When NbIr2 (space group P-1) is calculated with PBEsol+DMFT, the largest long-lived d-shell local moment in the paramagnetic state is 0.069 Bohr magnetons, the highest instantaneous on-site magnetic moment of the d electrons is 1.693 Bohr magnetons and the mass enhancement factor is 1.031.
When Nb2Mn3Al (space group P63/mmc) is calculated with PBEsol+DMFT, the largest long-lived d-shell local moment in the paramagnetic state is 0.898 Bohr magnetons and the highest instantaneous on-site magnetic moment of the d electrons is 2.171 Bohr magnetons.
We ran PBEsol+DMFT on manganese-site iron (Fe_Mn) in Y2MnNi4P3 (space group P-4m2) (substitution level 1/4) and found that its largest long-lived d-shell local moment in the paramagnetic state is 3.434 Bohr magnetons and its highest instantaneous on-site magnetic moment of the d electrons is 3.601 Bohr magnetons.
We ran PBEsol+DMFT on ordered Zr2.5Ti0.5Ir (space group P-4m2) and found that its largest long-lived d-shell local moment in the paramagnetic state is 0.255 Bohr magnetons, its highest instantaneous on-site magnetic moment of the d electrons is 1.621 Bohr magnetons and its mass enhancement factor is 1.052.
When a neutral vacant chromium site (Va_Cr) in AuInCr4S8 (space group F-43m) (periodic cell with 28 atoms) is calculated with PBEsol+DMFT, the largest long-lived d-shell local moment in the paramagnetic state is 3.114 Bohr magnetons and the highest instantaneous on-site magnetic moment of the d electrons is 3.328 Bohr magnetons.
When platinum-site iridium (Ir_Pt) in FePtSb6 (space group C2/m) (substitution level 1/4) is calculated with PBEsol+DMFT, the largest long-lived d-shell local moment in the paramagnetic state is 1.043 Bohr magnetons and the highest instantaneous on-site magnetic moment of the d electrons is 1.916 Bohr magnetons.
We ran PBEsol+DMFT on the (100) face of TmCo2B2C (space group I4/mmm) (slab thickness = 6.9 Å) and found that its largest long-lived d-shell local moment in the paramagnetic state is 0.356 Bohr magnetons, its highest instantaneous on-site magnetic moment of the d electrons is 1.465 Bohr magnetons and its mass enhancement factor is 1.496.
We ran PBEsol+DMFT on Fe3CoP4 (space group Pm) and found that its largest long-lived d-shell local moment in the paramagnetic state is 0.299 Bohr magnetons and its highest instantaneous on-site magnetic moment of the d electrons is 1.630 Bohr magnetons.
We ran PBEsol+DMFT on the (001) face of Co4Ni (space group Immm) (slab thickness = 6.1 Å) and found that its largest long-lived d-shell local moment in the paramagnetic state is 1.306 Bohr magnetons, its highest instantaneous on-site magnetic moment of the d electrons is 1.784 Bohr magnetons and its mass enhancement factor is 2.958.
When a neutral Ir vacancy (next to 8 Ir and 5 Si) in Ir3CoSi2 (space group Pmc21) (24-atom cell) is calculated with PBEsol+DMFT, the largest long-lived d-shell local moment in the paramagnetic state is 0.540 Bohr magnetons and the highest instantaneous on-site magnetic moment of the d electrons is 1.497 Bohr magnetons.
We ran PBEsol+DMFT on kotulskite (palladium monotelluride) and found that its largest long-lived d-shell local moment in the paramagnetic state is 0.029 Bohr magnetons, its highest instantaneous on-site magnetic moment of the d electrons is 0.746 Bohr magnetons and its mass enhancement factor is 1.032.
We ran PBEsol+DMFT on MnSb2S4 (space group P-1) (remark: not the ground state) and found that its largest long-lived d-shell local moment in the paramagnetic state is 4.763 Bohr magnetons and its highest instantaneous on-site magnetic moment of the d electrons is 4.788 Bohr magnetons.
We ran PBEsol+DMFT on TmFe2Si2 (space group I4/mmm) and found that its largest long-lived d-shell local moment in the paramagnetic state is 0.442 Bohr magnetons, its highest instantaneous on-site magnetic moment of the d electrons is 1.735 Bohr magnetons and its mass enhancement factor is 1.494.
We ran PBEsol+DMFT on the (11-20) face of MgSnCoF6 (space group P312) (slab thickness = 8.0 Å) and found that its largest long-lived d-shell local moment in the paramagnetic state is 2.940 Bohr magnetons and its highest instantaneous on-site magnetic moment of the d electrons is 2.952 Bohr magnetons.
We ran PBEsol+DMFT on cobalt-site iridium (Ir_Co) in L12 TiCo3 (substitution level 1/24) and found that its largest long-lived d-shell local moment in the paramagnetic state is 0.348 Bohr magnetons and its highest instantaneous on-site magnetic moment of the d electrons is 1.615 Bohr magnetons.
We ran PBEsol+DMFT on V substituting for Fe in epsilon-FeSi (space group P213) (1 in 16) and found that its largest long-lived d-shell local moment in the paramagnetic state is 0.366 Bohr magnetons and its highest instantaneous on-site magnetic moment of the d electrons is 1.835 Bohr magnetons.
We ran PBEsol+DMFT on V2W3C2N3 (space group P3m1) and found that its largest long-lived d-shell local moment in the paramagnetic state is 0.057 Bohr magnetons and its highest instantaneous on-site magnetic moment of the d electrons is 1.710 Bohr magnetons.
We ran PBEsol+DMFT on the (001) surface of CaCo4In6 (space group I-42m) (4.8 Å film) and found that its largest long-lived d-shell local moment in the paramagnetic state is 0.740 Bohr magnetons, its highest instantaneous on-site magnetic moment of the d electrons is 1.548 Bohr magnetons and its mass enhancement factor is 2.115.
We ran PBEsol+DMFT on TaNi4P2 (space group P42/mnm) and found that its largest long-lived d-shell local moment in the paramagnetic state is 0.068 Bohr magnetons, its highest instantaneous on-site magnetic moment of the d electrons is 0.984 Bohr magnetons and its mass enhancement factor is 1.228.
We ran PBEsol+DMFT on Zr4Co7Ge6 (space group Im-3m) and found that its largest long-lived d-shell local moment in the paramagnetic state is 0.180 Bohr magnetons and its highest instantaneous on-site magnetic moment of the d electrons is 1.432 Bohr magnetons.
We ran PBEsol+DMFT on cobalt-site iridium (Ir_Co) in dicobalt boride (Co2B) (space group I4/mcm) (substitution level 1/16) and found that its largest long-lived d-shell local moment in the paramagnetic state is 0.536 Bohr magnetons and its highest instantaneous on-site magnetic moment of the d electrons is 1.519 Bohr magnetons.
We ran PBEsol+DMFT on the (10-10) face of Rb2LiCrI6 (space group P-3m1) (slab thickness = 6.8 Å) and found that its largest long-lived d-shell local moment in the paramagnetic state is 3.378 Bohr magnetons and its highest instantaneous on-site magnetic moment of the d electrons is 3.556 Bohr magnetons.
When Mg2IrCuO6 (space group R3) is calculated with PBEsol+DMFT, the largest long-lived d-shell local moment in the paramagnetic state is 0.180 Bohr magnetons and the highest instantaneous on-site magnetic moment of the d electrons is 0.884 Bohr magnetons.
When the (11-20) surface of Nb2V2CN3 (space group P3m1) (4.3 Å film) is calculated with PBEsol+DMFT, the largest long-lived d-shell local moment in the paramagnetic state is 0.499 Bohr magnetons, the highest instantaneous on-site magnetic moment of the d electrons is 1.825 Bohr magnetons and the mass enhancement factor is 1.298.